crystal & symmetry & system & functional & remark & binding energy (positive if they attract) [eV] \\
\hline
cubic Cu & Fm$\bar{3}$m, no. 225 & interstitial-interstitial H–N complex, 108-site supercell, 5.07 Å apart, sharing no host neighbours, H beside 6 Cu, N beside 6 Cu & RPBE on rescaled r²SCAN geometries & not checked against measurements & 0.001 \\